Calculated properties

Measurements on unstrained AlCo2Nb (L2_1, Fm-3m) find a saturation moment per atom of 0.338 μB. At the PBEsol level, L21 AlCo2Nb (under uniaxial strain of -1% in the [001] direction) shows a net spin moment of 0.5 Bohr magnetons per atom.
At the PET-OMat-S (machine-learned potential) level, Mg2Zn2S2TeSe (Pm) shows a lowest q = 0 optical phonon frequency ν_opt (minus sign if imaginary) of 45.06 cm-1.
At the RPA@PBEsol level, orthorhombic PdCo3Mn (Imm2) (remark: doubtful: it includes the strain energy of another functional's geometry) shows an E_f of 0.1 eV per atom.
At the PBEsol level, monoclinic BaBiO3 (C2/m) shows a DOS near EF (about ±0.2 eV) of 0.054 states/eV per atom.
According to r2SCAN, rhombohedral ZrTiCN (R3m) has a unit-cell parameter a of 3.169 Å, a cell length c of 15.50 Å, a density of 6.100 g/cm³, an average distance from each atom to its closest neighbor of 2.214 Å, a minimum first-shell distance around C of 2.180 Å and a maximum distance from C to its first-shell neighbors of 2.286 Å.
At the HSE06 level, cubic AgCr2Se4 (Fd-3m) (moments aligned in the same direction) shows a largest local magnetic moment (spin contribution) of 3.133 Bohr magnetons.
At the MACE-MPA-0 (machine-learned potential) level, monoclinic AgLaCa2S4 (P2/m) shows a volume per atom of 24 Å³/atom.
At the PBEsol level, UGa (P-6m2) shows a computed electronic band gap of 0.0 eV.
According to PBEsol, pyrochlore Ta2Ca2O7 (ε_biax = +1% in the (001) plane) has a me* of 0.70 m_e.
According to r2SCAN, orthorhombic Pb4SSe2Te (Cccm) has an onset of the high-absorption region (α ≥ 10/μm) of 1.692 eV, a 589 nm reflectivity of 53.44 %, a refractive index at a wavelength of 589 nm of 5.805, a refractive index at a wavelength of 193 nm of 0.900 and a 193 nm extinction coefficient of 1.340.
According to r2SCAN+D3(BJ), hexagonal ZnTe (P6_3/mmc) has a DOS near EF (about ±0.2 eV) of 0.267 states/eV per atom and an average band velocity magnitude at EF of 4.963 10⁵ m/s.
At the MACE-MPA-0 (machine-learned potential) level, orthorhombic PdSi4 (Ccce) (remark: doubtful: it relaxed to a cell whose proportions differ from the given one's by over 8%; without LO-TO splitting) shows an ω_max(Γ) of 317 cm-1.
According to HSE06+D3(BJ), C6H14CuN4O12 (P-1) has a net spin moment of 0.0 Bohr magnetons per atom.
At the GW (G0W0@r2SCAN) level, AuCl3 (P21/c) (+1% biaxial strain in the (001) plane, other dimensions held) shows a computed electronic band gap of 3.7 eV.
At the r2SCAN+rVV10 level, monoclinic ReZr2Te6 (C2/m) (remark: doubtful) shows a spin polarization around the Fermi energy of -44.38 % and a largest local magnetic moment (spin contribution) of 1.445 Bohr magnetons.
According to MS-PBEl, orthorhombic InTi5 (Cmmm) has an E_f of -0.1 eV per atom.
At the r2SCAN-L level, cubic ReMnPb2O6 (Fm-3m) shows a net spin moment of 0.5 Bohr magnetons per atom.
According to HSE06, tetragonal Ag2Ta3 (I4/mmm) (same cell size and shape as Ta3Cu2) has a computed electronic band gap of 0.0 eV.
At the PBEsol level, tetragonal Ir2MnGa (P4/mmm) (magnetic ordering: 120° spiral) shows a DOS near EF (about ±0.4 eV) of 0.500 states/eV per atom, a largest local magnetic moment (spin contribution) of 3.400 Bohr magnetons and an E − E(FM start) of 22.83 meV per Mn atom.
According to PET-OMat-S (machine-learned potential), hexagonal TaGe2 (P6_222) has an elastic stiffness c44 of 89.55 GPa, a Poisson's ratio (Hill) of 0.251, a polycrystalline longitudinal elastic wave velocity vl of 4.983 km s⁻¹, a transverse acoustic velocity vT in polycrystalline form of 2.874 km s⁻¹ and a Debye temperature derived from elastic moduli of 373.5 K.
At the PBEsol+DMFT level, Li3CuCl6 (R3) shows a maximum dynamically screened moment of a d shell in the paramagnetic state of 0.700 Bohr magnetons, a largest instantaneous d-shell magnetic moment of 0.966 Bohr magnetons and a quasiparticle mass enhancement of 1.883.
At the MACE-MPA-0 (machine-learned potential) level, orthorhombic In3Sr7O2 (Cmmm) (uniaxial strain ∥ [100]: +2%, transverse dimensions constant) shows an E_strain of 2.015 meV per atom and a uniaxial stress (tension positive) of 1.088 GPa.
As measured, unstrained TiO2 (brookite, Pbca) has a band gap of 3.0 eV. According to HSE06, brookite TiO2 (Pbca) (+1.8% [001]/[100] shear strain) has a computed Eg^dir of 3.795 eV.
At the PBEsol level, TaNb4 (C2/m) shows a DOS near EF (about ±0.2 eV) of 1.477 states/eV per atom.
At the PET-OMAD-S (machine-learned potential) level, cubic Pt7Zr (Fm-3m) shows an E_f of -0.5 eV per atom.
At the LDA level, Zn2In2N2SO (Pm) (remark: doubtful: it includes the strain energy of another functional's geometry) shows an E_f of -0.6 eV per atom.
According to PBEsol, tetragonal K3SiH7 (P4/mbm) has an E_f of -0.2 eV per atom.
At the r2SCAN level, Cd6HgS7 (R3m) shows a me* of 0.13 m_e.
At the PBEsol level, monoclinic CuAu2La2 (C2/m) shows an E_f of -0.6 eV per atom.
At the HSE06+D3 level, triclinic C30H36Br2N2S4 (P-1) (remark: doubtful: two programs disagree under rVV10) shows a unit-cell parameter a of 4.565 Å.
At the LDA level, orthorhombic Ru2PuSi2 (Fmmm) (remark: not the ground state) shows a DOS near EF (about ±0.4 eV) of 1.833 states/eV per atom and a largest local magnetic moment (spin contribution) of 4.664 Bohr magnetons.
At the PBEsol+DMFT level, monoclinic ReVTe4 (Cm) (under an applied pressure of 4 GPa) shows a maximum dynamically screened moment of a d shell in the paramagnetic state of 0.195 Bohr magnetons, a largest instantaneous d-shell magnetic moment of 1.855 Bohr magnetons and a quasiparticle mass enhancement of 1.117.